DFT results

## BaSb2B2O7 in R32, Hf substituting for Sb, 1 in 8
r²SCAN+D3(BJ) results
remark: doubtful: the moment doesn't fit the electron count, so bands are partly filled on this k-mesh
total spin magnetic moment of the cell: 0.778 μB
largest local spin magnetic moment μ_spin: 0.013 μB